AgBi2Se3Cl (P21/m, #11) was studied in DFT (LDA) (remark: doubtful: it includes the strain energy of another functional's geometry), where its enthalpy of formation equals -0.46 eV atom⁻¹. A neutral Ga-site vacancy (12-fold site) in ErCoGa5 (P4/mmm, #123) (28-atom cell) was studied in DFT-r2SCAN, where its average DOS within approximately ±0.4 eV of the Fermi level equals 0.684 states/eV per atom, its spin polarization near EF equals -49.53 %, its net spin magnetisation per cell equals 11.84 μB and its largest single-site spin moment (m_max) equals 2.836 μB. A substitutional Ag impurity at the Ir site in Zr3Fe2Ir (P4/mmm, #123) (1 in 4) was studied in DFT-PBEsol, where its lattice constant a equals 3.177 Å, its unit-cell edge length c equals 9.646 Å, its average nearest-neighbor distance at the 8-coordinate dopant site equals 2.846 Å and its relative change in volume per atom equals 0.754 %. Within DFT-r2SCAN, BaSnO3 (C2/c, #15) is found to have a lattice constant a of 11.54 Å, a b lattice parameter of 10.50 Å, a unit-cell edge length c of 5.522 Å, a D_calc of 6.042 g/cm^3, a mean distance to the closest neighbouring atom of 2.134 Å and a β (conventional cell) of 92.69 deg. Measurements on BaSnO3 (Pm-3m) find a density of 7.24 g/cm³. Within DFT-PBEsol, MnNi3(100) surface (I4/mmm, #139) (5.3 Å film) is found to have a surface energy σ of 2.66 J/m^2. A neutral Se-site vacancy (next to 3 Ag, 2 As and 1 Sn) in Ag2SnAsSe4 (P1, #1) (32-atom cell) was studied in DFT (LDA), where its average DOS within approximately ±0.4 eV of the Fermi level equals 0.278 states/eV per atom. VCu2(001) surface (I4/mmm, #139) (11.3 Å film) was studied in PET-OMat-S (machine-learned potential), where its surface energy σ equals 1.52 J/m^2. Within DFT-r2SCAN, InCuGa2O4 (C2/m) is found to have an average DOS within approximately ±0.4 eV of the Fermi level of 0.098 states/eV per atom. Within DFT-r2SCAN, the (100) surface of ZrFe4Si2 (P42/mnm) (10.3 Å film) (remark: doubtful) is found to have a workfunction of 4.52 eV. Within DFT (LDA), a neutral La-site vacancy in La3CoAl3Sn2 (P31m, #157) (27-atom cell, from the pure elements) (remark: doubtful: it includes the strain energy of another functional's geometry) is found to have a formation energy of 3.66 eV. Li2TlAsS4(100) surface (I-42m, #121) (16.5 Å film) was studied in DFT-HSE06, where its mean distance to the closest neighbouring atom equals 2.369 Å, its slab thickness between the outermost nuclei equals 15.65 Å and its shortest interatomic distance equals 2.138 Å. VN(110) surface (I41md, #109) (7.5 Å film) was studied in DFT-PBEsol, where its electron affinity χ equals 3.13 eV. Within PBEsol+DMFT, RuIr3 (I4/mmm, #139) is found to have a largest local d moment surviving at long times in the paramagnet of 0.104 μB and a maximum instantaneous local moment of a d shell of 1.563 μB. Sb substituting for S in Rb2TaSCl5 (I4mm) (1 in 4) was studied in DFT-PBEsol, where its net spin magnetisation per cell equals 1 μB and its largest single-site spin moment (m_max) equals 0.285 μB. Within HSE12, a (11-20) film of Rh2CoAl (about 8 Å thick, with Ni for the outermost Al) is found to have a total magnetic moment per atom of 1.05 μB per atom. Within DFT-HSE06, MgSc2Sn2 (P4/mbm, #127) is found to have an average DOS within approximately ±0.4 eV of the Fermi level of 0.328 states/eV per atom.